Computed values

Meep, on r2SCAN gives cubic V₆MnSi (space group Pm3̄, #200) a wire-grid polarizer extinction ratio at 248 nm of 29.2 dB and a WGP transmission T (λ = 248 nm) of 54 %.
Meep, on r2SCAN gives Fe2Be3B (space group R-3m) a wire-grid polarizer extinction ratio at 248 nm of 29.6 dB and a WGP transmission T (λ = 248 nm) of 44 %.
Meep, on r2SCAN gives MnPt12In3 (space group P4/mmm) a wire-grid polarizer extinction ratio at 248 nm of 21.5 dB and a WGP transmission T (λ = 248 nm) of 43 %.
Meep, on r2SCAN predicts that hexagonal YAuSi (space group P6₃/mmc, #194) has a wire-grid polarizer extinction ratio at 248 nm of 32.9 dB and a WGP transmission T (λ = 248 nm) of 45 %.
Meep, on r2SCAN gives cubic FeSb₃ (space group Im3̄, #204) a wire-grid polarizer extinction ratio at 248 nm of 26.4 dB and a WGP transmission T (λ = 248 nm) of 54 %.
Meep, on r2SCAN+U with the gap of HSE06 gives α-Cu₃V₂O₈ (space group P1̄, #2) a wire-grid polarizer extinction ratio at 248 nm of 12.7 dB and a WGP transmission T (λ = 248 nm) of 64 %.
Meep, on r2SCAN predicts that orthorhombic Pt₅Cu₂Ge (space group Pbam, #55) has a wire-grid polarizer extinction ratio at 248 nm of 24.5 dB and a WGP transmission T (λ = 248 nm) of 44 %.
Meep, on r2SCAN predicts that Ba4Sc3O10 (space group I4/mmm) has a wire-grid polarizer extinction ratio at 248 nm of 0.8 dB and a WGP transmission T (λ = 248 nm) of 97 %.
Meep, on r2SCAN predicts that Gd3GaO (space group Pm-3m) has a wire-grid polarizer extinction ratio at 248 nm of 22.6 dB and a WGP transmission T (λ = 248 nm) of 44 %.
Meep, on r2SCAN gives NaBi (space group P4/mmm) a wire-grid polarizer extinction ratio at 248 nm of 14.4 dB and a WGP transmission T (λ = 248 nm) of 39 %.
Meep, on r2SCAN predicts that cubic V₃Re (space group Fm3̄m, #225) has a wire-grid polarizer extinction ratio at 248 nm of 32.0 dB and a WGP transmission T (λ = 248 nm) of 59 %.
Meep, on r2SCAN predicts that orthorhombic Sr₃Pt₃Zn (space group Cmcm, #63) has a wire-grid polarizer extinction ratio at 248 nm of 19.9 dB and a WGP transmission T (λ = 248 nm) of 43 %.
Meep, on r2SCAN gives ThCr2Si2 (space group I4/mmm) a wire-grid polarizer extinction ratio at 248 nm of 30.2 dB and a WGP transmission T (λ = 248 nm) of 46 %.
Meep, on r2SCAN with the gap of HSE06 gives double perovskite La₂ZnRhO₆ a wire-grid polarizer extinction ratio at 248 nm of 16.4 dB and a WGP transmission T (λ = 248 nm) of 55 %.
Meep, on r2SCAN predicts that trigonal In₇Ge₂ (space group P3̄1m, #162) has a wire-grid polarizer extinction ratio at 248 nm of 15.5 dB and a WGP transmission T (λ = 248 nm) of 56 %.
Meep, on r2SCAN predicts that Mn12Ge5 (space group I4/m) (gap: HSE06, wavelength: 248, period: 100, width: 30, height: 150) has a wire-grid polarizer extinction ratio at 248 nm of 30.7 dB and a WGP transmission T (λ = 248 nm) of 45 %.
Meep, on r2SCAN with the gap of HSE06 gives Sr3PuO6 (space group R-3) a wire-grid polarizer extinction ratio at 248 nm of 6.8 dB and a WGP transmission T (λ = 248 nm) of 75 %.
Meep, on r2SCAN gives hexagonal AlZr₄N₃ (space group P6₃/mmc, #194) a wire-grid polarizer extinction ratio at 248 nm of 27.3 dB and a WGP transmission T (λ = 248 nm) of 46 %.
Meep, on r2SCAN+U predicts that rhombohedral CuFeO₂ (gap: own, wavelength: 248, period: 100, width: 30, height: 150) has a wire-grid polarizer extinction ratio at 248 nm of 30.8 dB and a WGP transmission T (λ = 248 nm) of 44 %.
Meep, on r2SCAN with the gap of HSE06 gives tetragonal Tb₂O₂Te (space group I4/mmm, #139) a wire-grid polarizer extinction ratio at 248 nm of 44.8 dB and a WGP transmission T (λ = 248 nm) of 39 %.
Meep, on r2SCAN predicts that orthorhombic Hf₄PdCu (space group Cmmm, #65) has a wire-grid polarizer extinction ratio at 248 nm of 30.4 dB and a WGP transmission T (λ = 248 nm) of 45 %.
Meep, on r2SCAN gives monoclinic BiIn₂O₅ (space group C2/c, #15) a wire-grid polarizer extinction ratio at 248 nm of 13.2 dB and a WGP transmission T (λ = 248 nm) of 62 %.
Meep, on r2SCAN predicts that Ca2NiGaO5 (space group Ima2) (gap: HSE06, wavelength: 248, period: 100, width: 30, height: 150) has a wire-grid polarizer extinction ratio at 248 nm of 7.6 dB and a WGP transmission T (λ = 248 nm) of 69 %.
Meep, on r2SCAN with the gap of HSE06 predicts that rhombohedral Ho₆PuO₁₂ (space group R3̄, #148) has a wire-grid polarizer extinction ratio at 248 nm of 7.1 dB and a WGP transmission T (λ = 248 nm) of 75 %.
Meep, on r2SCAN gives hexagonal Zr₆FeGa₂ (space group P6̄2m, #189) a wire-grid polarizer extinction ratio at 248 nm of 29.7 dB and a WGP transmission T (λ = 248 nm) of 48 %.
Meep, on r2SCAN+U with the gap of HSE06 predicts that orthorhombic Fe₄O₅ (space group Cmcm, #63) has a wire-grid polarizer extinction ratio at 248 nm of 19.9 dB and a WGP transmission T (λ = 248 nm) of 51 %.
Meep, on r2SCAN+rVV10 predicts that ullmannite-type PdSbS has a wire-grid polarizer extinction ratio at 248 nm of 24.5 dB and a WGP transmission T (λ = 248 nm) of 44 %.
Meep, on r2SCAN predicts that NiSn (space group P63/mmc) has a wire-grid polarizer extinction ratio at 248 nm of 24.0 dB and a WGP transmission T (λ = 248 nm) of 50 %.
Meep, on r2SCAN gives tetragonal LaIn₅ (space group P4/mmm, #123) a wire-grid polarizer extinction ratio at 248 nm of 18.2 dB and a WGP transmission T (λ = 248 nm) of 49 %.
Meep, on r2SCAN gives hexagonal Sc₃Co₂ZnIn₃ (space group P6̄2m, #189) (gap: HSE06, wavelength: 248, period: 100, width: 30, height: 150) a wire-grid polarizer extinction ratio at 248 nm of 24.7 dB and a WGP transmission T (λ = 248 nm) of 48 %.
Meep, on r2SCAN predicts that tetragonal Sc₂HfTiSn₂ (space group P4̄m2, #115) (gap: HSE06, wavelength: 248, period: 100, width: 30, height: 150) has a wire-grid polarizer extinction ratio at 248 nm of 32.9 dB and a WGP transmission T (λ = 248 nm) of 44 %.
Meep, on r2SCAN+U with the gap of HSE06 gives γ-FeO(OH) (space group Cmc21) a wire-grid polarizer extinction ratio at 248 nm of 17.6 dB and a WGP transmission T (λ = 248 nm) of 56 %.